DFT results

Formula  Case  Theory  Result
gaseous Zr(NMe2)4(AsH3)  -  PBE0-D3(BJ)  shortest Zr-N bond in the coordination sphere of the central atom 2.038 Å; d_max(Zr-N), center to ligand 2.067 Å; distance from the central Zr to the ligand As atom 3.985 Å; q_IAO of the central Zr 1.39 e; QTAIM atomic charge q(Zr) at the central atom 2.39 e
gaseous Zr(NEtMe)3  name: tris(ethylmethylamido)zirconium  ωB97X-D3(BJ)  minimum center–ligand bond length r(Zr–N) 2.035 Å; center-to-ligand d_max(Zr–N) 2.058 Å; smallest N–Zr–N bond angle 111 deg; largest angle subtended at Zr by two N atoms 118 deg